Computed values

Within DSH, Sc3InN4 in Cmmm, no. 65 ((001)-plane biaxial strain: +3%) is found to have a computed band gap Eg of 1.9 eV.
Within DFT-HSE06, ZnCd3SSeTe2 in Cm, no. 8 is found to have a computed band gap Eg of 1.4 eV.
GeNb3C3Sn in Amm2, no. 38 was studied in HISS, where its computed band gap Eg equals 0.0 eV.
wurtzite zinc sulphide (+2% (10-10) biaxial strain, out-of-plane dimension fixed) was studied in M06-2X, where its computed band gap Eg equals 5.8 eV. As measured, unstrained ZnS (2H, P63mc) has a band gap of 3.91 eV (2 K, gap at Gamma).